Simulation summary

[r2SCAN] TlYS2 (R-3m), (11-20) surface, 5.9 Å film: electron affinity = 3.12 eV
[HSE06@PBE] aluminum tantalate (I4_1md, No. 109), (110)-oriented surface, t_film = 4.6 Å: electron affinity = 3.48 eV
[PBE] Na3HF2 (C2/m, No. 12), (001)-oriented surface, t_film = 12.7 Å: electron affinity = 0.77 eV
[PBEsol] Na5Cl3Br2 (C2/m), (100) surface, 9.1 Å film: electron affinity = 2.04 eV
[PBEsol] ZrHfO4 (P2/c), (001) surface, 10.6 Å film: electron affinity = 2.64 eV
[revPBE] zirconia, film, in (100) orientation,, thickness ~10 Å, Se replacing the outermost O atoms: electron affinity = 4.86 eV
[PBEsol] ZrHf2SeS5, nanosheet: electron affinity = 5.23 eV
[PBEsol] ZrTiO4 (P21/m), (010) surface, 3.6 Å film: electron affinity = 4.16 eV
[LDA] germanium telluride, nanosheet: electron affinity = 3.67 eV
[LDA] ScGe2SbS5 (P3m1), sheet, 1 layer (remark: doubtful): electron affinity = 5.86 eV
[PBE0@PBE] zinc-blende GaAs (F-43m), (110) surface, 12.2 Å film: electron affinity = 3.53 eV; vs lab value: electron affinity 4.07 eV (single crystal, (110) face, photoelectric threshold minus gap)
[PBE] ordered CdSe0.5Te0.5 (P3m1, No. 156), (11-20)-oriented surface, t_film = 9.1 Å: electron affinity = 4.11 eV